First-principles data

| Crystal | Symmetry | Case | Functional | Remark | Calculated minimum vertical band gap [eV] | experiment |
|---|---|---|---|---|---|---|
| MgZn5O6 | No. 164 | - | DFT (PBE) | - | 1.103 | - |
| ZnSiN2 | No. 166 | using the ZnGeN2 cell parameters | GW (G0W0@PBE) | - | 3.179 | - |
| zinc-blende SiC | - | under uniaxial strain of +2.4% in the [001] direction | GW (G0W0@LDA) | - | 5.679 | unstrained SiC (cubic, F-43m): smallest direct gap 6.0 eV (300 K) |
| InGaAlP3 | No. 156 | - | WC | - | 1.052 | - |
| YAl4BN6 | No. 156 | at 6 gigapascals | revPBE | - | 2.838 | - |
| SnSi4C5 | No. 160 | - | DFT (PBE) | - | 2.487 | - |
| BaMgSn2O6 | No. 123 | - | HSE06@PBE | - | 3.037 | - |
| CaCdZnO3 | P3m1 | -3% biaxial strain in the (0001) plane | DFT (PBEsol) | - | 0.566 | - |
| Ge2BiSb3Te8 | No. 6 | - | PBE0@PBE | doubtful: the step to a band edge, which was taken from another method's bands, may not hold here | 1.040 | - |
| Sr2ScNbO6 | No. 87 | uniaxial ε_[100] = +3%, ε⊥ = 0 | r2SCANh | - | 4.197 | - |
| Hg6Si2O7 | C2/m | +1.6% uniaxial strain along [100], other dimensions held | PBE+D3(BJ) | - | 1.335 | - |
| YGaAlN3 | P3m1 | on the lattice of InGaAlN3 | WC | - | 2.076 | - |
| GeCN2O | P21 | +1.5% shear strain between [100] and [010] | HSE06@PBE | - | 5.752 | - |
| Zr2HfO6 | No. 164 | at 2.5 gigapascals | AM05 | - | 3.672 | - |
| K4PbCTe | No. 160 | - | HSEsol | - | 1.892 | - |
| MgZr2O5 | No. 63 | - | TPSS | - | 4.577 | - |